Simulation summary

## Al$_{4}$GeO$_{8}$(001) slab (space group C2/m), 15.1 Å slab
MACE-MPA-0+D3(BJ) (machine-learned potential) results
surface energy: 1.64 J/m²

## β-molybdenum digermanide(101) slab, 15.5 Å slab
DFT-r2SCAN results
remark: doubtful: it includes the strain energy of another functional's geometry
surface energy: 1.64 J/m²

## Si$_{4}$C(11$\bar{2}$0) slab (space group R3m), 3.5 Å slab
DFT-PBEsol results
surface energy: 0.76 J/m²

## corundum-type titanium(III) oxide(0001) slab (space group R$\bar{3}$c), 9.3 Å slab
DFT (LDA) results
remark: doubtful: it includes the strain energy of another functional's geometry
surface energy: 2.19 J/m²

## ordered Mg$_{0.75}$Zn$_{0.25}$O(11$\bar{2}$0) slab (space group P3m1), 8.0 Å slab
rigid-ion Morse (force field) results
surface energy: 1.25 J/m²

## sudburyite (palladium antimonide), (11$\bar{2}$0) slab, 12.3 Å slab
DFT-PBE results
surface energy: 0.67 J/m²

## TiVN$_{2}$(110) slab (space group P4/mmm), 10.3 Å slab
DFT (LDA) results
remark: doubtful: it includes the strain energy of another functional's geometry
surface energy: 1.52 J/m²

## Ti2CrSi6 (space group C222), (001) surface, 6.4 Å film
DFT-PBE results
remark: doubtful
surface energy: 1.82 J/m²

## CsCl-type CsBr (space group Pm-3m), (110) surface, 12.0 Å film
PET-OMAD-S+D3(BJ) (machine-learned potential) results
surface energy: 0.31 J/m²

## corundum-type indium sulfide(0001) slab, 8.9 Å slab
MACE-MPA-0 (machine-learned potential) results
surface energy: 0.00 J/m²

## ordered Sc$_{0.8}$In$_{0.2}$N(010) slab (space group Immm), 4.5 Å slab
DFT-r2SCAN results
surface energy: 1.21 J/m²

## CrB-type vanadium monoboride(001) slab (space group Cmcm), 8.9 Å slab
PW91 results
remark: doubtful: it includes the strain energy of another functional's geometry
surface energy: 3.82 J/m²

## SrZnAlSi$_{2}$(11$\bar{2}$0) slab (space group P3m1), 8.3 Å slab
SevenNet-l3i5 (machine-learned potential) results
surface energy: 0.84 J/m²

## L11 NiCu (space group R-3m), (11-20) surface, 3.7 Å film
CHGNet 0.3.0 (machine-learned potential) results
surface energy: 1.72 J/m²

## hcp cadmium(10$\bar{1}$1) slab (space group P6$_{3}$/mmc), 9.5 Å slab
DFT-PBE results
remark: doubtful: the cells may differ in a second way, such as a distortion that only some of them made, so their differences needn't come from the stated change
surface energy: 0.36 J/m²
experiment: Cd (phase not stated): mean surface energy 0.67 J/m² (573 K)

## tantalum pentoxide(010) slab (space group Pmmn), 19.5 Å slab
AM05 results
remark: doubtful: it includes the strain energy of another functional's geometry
surface energy: 0.71 J/m²

## corundum-type In2O3 (space group R-3c), (0001) surface, 4.9 Å film
PET-OMat-S (machine-learned potential) results
surface energy: 1.08 J/m²

## antiferrodistortive strontium titanate(100) slab, 11.1 Å slab
SevenNet-0+D3(BJ) (machine-learned potential) results
surface energy: 1.31 J/m²

## VTaC2 (space group P4/mmm), (110) surface, 4.4 Å film
SevenNet-0 (machine-learned potential) results
surface energy: 1.17 J/m²

## MgZnSSe(11$\bar{2}$0) slab (space group P3m1), 10.1 Å slab
DFT-PBE results
surface energy: 0.41 J/m²

## RuNiSi$_{2}$(001) slab (space group P2$_{1}$), 13.7 Å slab
DFT-PBEsol results
surface energy: 2.13 J/m²

## ordered Ga$_{0.8}$Al$_{0.2}$Sb(11$\bar{2}$0) slab (space group R3m), 6.6 Å slab
PBEsol+D3 results
remark: doubtful: it includes the strain energy of another functional's geometry
surface energy: 0.75 J/m²

## iron trigallide(001) slab (space group P4$_{2}$/mnm), 6.6 Å slab
DFT-PBE results
remark: doubtful
surface energy: 1.67 J/m²

## GaBAs2 (space group R3m), (11-20) surface, 11.2 Å film
PBE+D3(BJ) results
remark: doubtful: it includes the strain energy of another functional's geometry
surface energy: 0.70 J/m²

## rutile (titanium dioxide), (100) slab, 9.2 Å slab
DFT (LDA) results
remark: doubtful: it includes the strain energy of another functional's geometry
surface energy: 1.11 J/m²
experiment: TiO2 (rutile, P42/mnm): mean surface energy 2.2 J/m² (surface enthalpy)

## TiGeSi(110) slab (space group F222), 8.4 Å slab
DFT-PBEsol results
surface energy: 2.13 J/m²

## TiFe(110) slab (space group Pm$\bar{3}$m), 12.4 Å slab
EAM (force field) results
surface energy: 1.79 J/m²

## BaPbSn$_{2}$S$_{4}$(010) slab (space group C2/m), 6.3 Å slab
DFT-PBEsol results
surface energy: 0.53 J/m²

## Mg$_{2}$CdZnO$_{4}$(11$\bar{2}$0) slab (space group P3m1), 5.1 Å slab
PBEsol+D3 results
remark: doubtful: it includes the strain energy of another functional's geometry
surface energy: 1.46 J/m²

## PtNiGeSi(010) slab (space group P2$_{1}$/m), 7.1 Å slab
DFT-PBEsol results
surface energy: 1.69 J/m²

## Fe$_{3}$Co$_{2}$Pt(110) slab (space group P4/mmm), 3.9 Å slab
DFT-r2SCAN results
remark: doubtful: it includes the strain energy of another functional's geometry
surface energy: 2.36 J/m²

## PtCu$_{2}$(100) slab (space group P2$_{1}$/m), 8.9 Å slab
DFT-PBEsol results
surface energy: 2.05 J/m²